Simulation summary

Compound  System  Functional  Remark  E_vac(with adsorbate) − E_vac(without adsorbate) [eV]
OH-covered β-Ga₂O₃(010) (terminal hydroxyl density 5.8 nm⁻², bridging hydroxyl density 5.8 nm⁻²)  adsorbed product of the step O-H* + Ta(NMe2)5 → O-Ta(NMe2)4* + HNMe2, adsorption density 0.73 nm⁻²  r²SCAN on r²SCAN+rVV10 geometries  the product may have lower forms  -0.20
fluorinated monoclinic HfO2(-111), with 18.3 F per nm²  intact adsorbed SiH2(NHtBu)2, coverage 0.76 per nm²  r²SCAN on r²SCAN+rVV10 geometries  the surface is metastable, as it has a lower form; a bond of the surface opens  -0.72
AlN(0001) slab with three F adatoms per four first-layer Al atoms  intact adsorbed H2S, adsorption density 1.00 nm⁻²  r²SCAN on r²SCAN+rVV10 geometries  the slab has an unscreened polarization field; a bond of the surface opens  0.44
hydroxylated α-cristobalite SiO₂(101) (single silanols, 4.9 OH/nm²)  adsorbed product of the step O-Ti(C5Me5)(OMe)2* + O3 → O-Ti(OMe)2(C5Me5O3)* (earlier: Ti(C5Me5)(OMe)3 binds at O-H and loses OMe as MeOH), adsorption density 0.61 nm⁻²  r²SCAN on r²SCAN+rVV10 geometries  the product may have lower forms  -0.51
hydroxylated wurtzite ZnO(0001) with a bridging OH density of 5.6 × 10¹⁴ cm⁻²  intact adsorbed BF3, adsorption density 0.92 nm⁻²  r²SCAN on r²SCAN+rVV10 geometries  the slab has an unscreened polarization field; a bond of the surface opens  1.72
hydroxylated monoclinic ZrO2(-111), with 4.5 bridging OH per nm²  intact adsorbed Si(nPr)(OMe)3, coverage 0.75 per nm²  r²SCAN on r²SCAN+rVV10 geometries  a bond of the surface opens  -0.71
hydroxylated bixbyite Y₂O₃(111) surface with 3.1 bridging OH groups per nm²  reacted HfCl4 (split into Cl3Hf (on O and Y) and Cl (on Y)), adsorption density 0.52 nm⁻²  r²SCAN on r²SCAN+rVV10 geometries  other products may be lower  1.46
OH-terminated amorphous InGaZnO₄ (6.9 OH nm⁻²)  adsorbed product of the step O-Sn(iPr)(NMe2)2* + H2O → O-Sn(iPr)(NMe2)(OH)* + HNMe2 (earlier: Sn(iPr)(NMe2)3 binds at O-H and loses NMe2 as HNMe2), adsorption density 0.86 nm⁻²  r²SCAN on r²SCAN+rVV10 geometries  one small patch, and a learned potential made the glass; the surface is metastable, as it has a lower form; the product may have lower forms  -0.40
hydroxylated (001) surface of anatase TiO₂ with 4.7 terminal OH groups per nm²  adsorbed product of the step O-H* + AlMe3 → O-AlMe2* + CH4, adsorption density 0.78 nm⁻²  r²SCAN on r²SCAN+rVV10 geometries  the real surface's full reconstruction is left out; the product may have lower forms  0.23
Si(110), with one H on each top Si atom  reacted HCOOH (turned into CH3O2 (with H from the slab, on Si)), coverage 0.80 per nm²  r²SCAN on r²SCAN+rVV10 geometries  other products may be lower  -0.11
SnO₂(110) (rutile), hydroxylated, with 4.7 terminal OH/nm² and 4.7 bridging OH/nm²  adsorbed product of the step O-H* + WF6 → O-WF5* + HF, adsorption density 0.78 nm⁻²  r²SCAN on r²SCAN+rVV10 geometries  the product may have lower forms  0.80
amorphous Si₂N₂O surface bearing 1.7 NH₂, 3.4 OH and 3.4 NH nm⁻²  intact adsorbed HfF4, adsorption density 0.85 nm⁻²  r²SCAN on r²SCAN+rVV10 geometries  one small patch, and a learned potential made the glass; the surface is metastable, as it has a lower form  1.30